r²SCAN gives Au7CuPd (space group No. 163) (remark: doubtful) an E − E(P312 ordering) of 2.482 meV/atom.
r²SCAN gives BaRhBiO6 (space group P-31m) (remark: doubtful) an E − E(P312 ordering) of 8.453 meV/atom.
LDA gives LaO6PtSb (space group No. 163) (remark: doubtful: it includes the strain energy of another functional's geometry) an E − E(P312 ordering) of -0.162 meV/atom.
LDA gives CsF6LiZr (space group No. 163) (remark: doubtful: it includes the strain energy of another functional's geometry) an E − E(P312 ordering) of -0.235 meV/atom.
N12 predicts that KMoO6Os (space group No. 162) (remark: doubtful: it includes the strain energy of another functional's geometry) has an E − E(P312 ordering) of -38.00 meV/atom.
HSE06 predicts that CsSnBiBr6 (space group P-31m) has an E − E(P312 ordering) of 66.99 meV/atom.
OFR2 gives IO6PtRb (space group No. 163) (remark: doubtful: it includes the strain energy of another functional's geometry) an E − E(P312 ordering) of 0.039 meV/atom.
HSE06 predicts that O6RuSrTe (space group No. 162) (remark: doubtful: it includes the strain energy of another functional's geometry) has an E − E(P312 ordering) of 300.4 meV/atom.
LAK gives AcMnO6Te (space group No. 163) (remark: doubtful: it includes the strain energy of another functional's geometry) an E − E(P312 ordering) of -0.531 meV/atom.
vdW-DF-cx predicts that HfMoS6Zr (space group No. 163) (remark: doubtful: it includes the strain energy of another functional's geometry) has an E − E(P312 ordering) of 1.093 meV/atom.
HSE06 gives Te6TiWZr (space group No. 162) (remark: doubtful: it includes the strain energy of another functional's geometry) an E − E(P312 ordering) of -4.643 meV/atom.
vdW-DF-cx+U predicts that CaO6SeTi (space group No. 162) (remark: doubtful: it includes the strain energy of another functional's geometry) has an E − E(P312 ordering) of 215.6 meV/atom.